{"formula": "La4Pt3Cu", "sg": "Pmm2, orthorhombic", "case": "neutral Cu interstitial, supercell size: 32 atoms", "xc": "HSE06", "density of states within about 0.4 eV of the Fermi level [states/eV per atom]": 0.639}
{"formula": "Y3Ir2RhZn3", "sg": "P-62m, hexagonal", "xc": "PBEsol", "density of states within about 0.4 eV of the Fermi level [states/eV per atom]": 0.493, "shear modulus (Hill average) [GPa]": 40.26, "Young's modulus (Hill average) [GPa]": 108.8, "elastic constant C11 [GPa]": 168.1, "elastic constant C12 [GPa]": 85.57, "elastic constant C13 [GPa]": 109.6}
{"formula": "Ti3Pt", "sg": "Pm-3n, cubic", "case": "substitutional Ag on the Pt site, 1 of 8 replaced", "xc": "r2SCAN+rVV10", "density of states within about 0.4 eV of the Fermi level [states/eV per atom]": 1.145}
{"formula": "Zr7CN6", "sg": "C2/m", "case": "neutral Zr vacancy (site 1 of 4), 42-atom cell", "xc": "PBEsol", "density of states within about 0.4 eV of the Fermi level [states/eV per atom]": 0.269}